r²SCAN predicts that Y3MgPt8 [R3m, #160] has a formation enthalpy of -1.1 eV per atom.
r²SCAN gives V6CoIr [Pm-3] (remark: metallic, and in good metals electrons carry most of the heat) an electronic part of the thermal conductivity at 300 K derived from the electrical resistivity via the W–F law of 31 W m⁻¹ K⁻¹, a bulk-to-shear modulus ratio of 1.90, a longitudinal sound velocity v_L of 6.66 km/s, a v_t of 3.70 km/s, an average acoustic velocity of 4.13 km/s, a Θ_D of 523 K and a κ_ph,min of 1.4 W m⁻¹ K⁻¹.
r²SCAN predicts that CuAu-ordered GaAlAs2 has a formation enthalpy of -0.5 eV per atom.
HSE06 gives Cs2MnF6 (caesium hexafluoromanganate(IV)) [Fm-3m, #225] a highest Mn on-site moment magnitude within atom-centered spheres of 2.54 μB.
r²SCAN gives ScCoIrAl [F-43m, #216] a plasma frequency of 1.36 eV, a v_F,rms of 3.27 ×10⁵ m/s and an electrical resistivity times electron MFP of 101 ×10⁻¹⁶ Ω m².
r²SCAN gives Y5PdS4 [C2/m, #12] a lightness (L*) of 74, a CIELAB a* (+ red, − green) of 2, a b* coordinate in CIELAB colour space of 18 and a CIE 1976 a,b chroma of 18.
r²SCAN predicts that Ca8CuZn2 [C2/m, #12] has an electronic DOS at the Fermi energy of 0.80 per eV per atom.
r²SCAN gives Li2CeHgSe4 [P2/m, #10] an energy above the convex hull of 85 meV/atom, a cohesive energy of 3.45 eV per atom, a D_calc of 5.99 g/cc and a DFT+SOC formation energy of -1.240 eV per atom.
r²SCAN+rVV10 gives BaPtBiAs [Cmcm, #63] a volume-normalised absorption cross-section of a small spherical particle in water over 400–700 nm of 22 μm²/μm³ and a volume-normalised absorption cross-section of a small spherical particle in water over 700–1350 nm of 7.7 μm²/μm³.
r²SCAN+rVV10 predicts that RbAuH [Cmmm, #65] has a C44 of 17.8 GPa, a C55 of 2.8 GPa and a C66 of 2.2 GPa.
r²SCAN+rVV10 predicts that Ba2CaAl2As4 [C2/m, #12] has a Bader partial charge averaged over Ba sites of 1.33 e, a Bader partial charge averaged over Ca sites of 1.42 e, a Bader partial charge averaged over Al sites of 1.97 e and a Bader partial charge averaged over As sites of -2.01 e.
r²SCAN predicts that Sr2Pt3GaSn4 [P-4m2, #115] has a volume-normalised absorption cross-section of a small spherical particle in water over 400–700 nm of 25 μm²/μm³ and a volume-normalised absorption cross-section of a small spherical particle in water over 700–1350 nm of 5.4 μm²/μm³.
r²SCAN predicts that La2Pt4GeSi3 [P-4m2, #115] has a volume-normalised absorption cross-section of a small spherical particle in water over 400–700 nm of 21 μm²/μm³ and a volume-normalised absorption cross-section of a small spherical particle in water over 700–1350 nm of 6.8 μm²/μm³.
r²SCAN gives PdSnAs2 [C2/m, #12] a formation enthalpy of -0.2 eV per atom.
r²SCAN predicts that ScMnPdPt [F-43m, #216] has an imaginary part of the interband dielectric function at 0.5 eV of 87, an imaginary part of the interband dielectric function at 0.75 eV of 51, an imaginary part of the interband dielectric function at 1 eV of 17, an imaginary part of the interband dielectric function at 1.25 eV of 8.5, an imaginary part of the interband dielectric function at 1.5 eV of 6.3 and an imaginary part of the interband dielectric function at 2 eV of 7.4.
r²SCAN gives La2MgGaN [P4/mmm, #123] an electron occupation of the 5d subshell per lanthanum atom of 2.0, an E_F-referenced center of mass of the occupied La 5d partial DOS of -2.08 eV, an electron occupation of the 4f subshell per lanthanum atom of 0.2, an E_F-referenced center of mass of the occupied La 4f partial DOS of -1.81 eV, an electron occupation of the 4s subshell per gallium atom of 1.3 and an E_F-referenced center of mass of the occupied Ga 4s partial DOS of -5.66 eV.